According to PBE, MoTi$_{2}$N$_{3}$ in P-3m1 has an E$_{f}$ of -1.21 eV atom⁻¹.
At the LDA level, GeGa2Sb2Te7 in P3m1 shows an E$_{f}$ of -0.13 eV atom⁻¹.
At the LDA level, Li8GeO6 in P63cm shows an E$_{f}$ of -2.19 eV atom⁻¹.
At the LDA level, PbHfGeSiO$_{8}$ in P-1 shows an E$_{f}$ of -2.46 eV atom⁻¹.
At the LDA level, Sc2Al3B3N8 in Pm (remark: doubtful: it includes the strain energy of another functional's geometry) shows an E$_{f}$ of -1.44 eV atom⁻¹.
According to PBE, ruthenium monosilicide (RuSi) in P6$_{3}$/mmc has an E$_{f}$ of -0.01 eV atom⁻¹. In the lab, RuSi (phase not stated) shows a formation enthalpy of -67 kJ/mol, or -0.347 eV/atom (298 K).
According to PBEsol, PtIrW$_{2}$ in Pmm2 has an E$_{f}$ of -0.31 eV atom⁻¹.
According to LDA, layered perovskite MgK$_{2}$F$_{4}$ (remark: doubtful: it includes the strain energy of another functional's geometry) has an E$_{f}$ of -3.36 eV atom⁻¹.
According to PET-MAD-S 1.6 (machine-learned potential), Mo$_{2}$HfN$_{3}$ in C2/m (C2/m configuration, 50% heteroatomic pairs) has an E$_{f}$ of -0.91 eV atom⁻¹.
According to MACE-MPA-0 (machine-learned potential), AlB$_{3}$N$_{2}$Sb$_{2}$ in R3m (remark: doubtful: it relaxed to a cell whose proportions differ from the given one's by over 8%) has an E$_{f}$ of 0.17 eV atom⁻¹.
According to r2SCAN, MnRuLa$_{2}$O$_{6}$ in Fm-3m has an E$_{f}$ of -2.59 eV atom⁻¹.
At the r2SCAN level, SrAl2HfO6 in R32 shows an E$_{f}$ of -3.28 eV atom⁻¹.
According to PET-OMat-S (machine-learned potential), Sn$_{2}$Cu$_{3}$Ag$_{3}$ in Pm has an E$_{f}$ of 0.04 eV atom⁻¹.
At the PET-MAD-S 1.6 (machine-learned potential) level, CdAlMg$_{14}$ in P-6m2 shows an E$_{f}$ of -0.01 eV atom⁻¹.
According to vdW-DF-cx, BSnN2Cl in I-4m2 has an E$_{f}$ of -0.42 eV atom⁻¹.
According to r2SCAN, tantalum dioxychloride (TaO$_{2}$Cl) in P4/mmm has an E$_{f}$ of -2.47 eV atom⁻¹.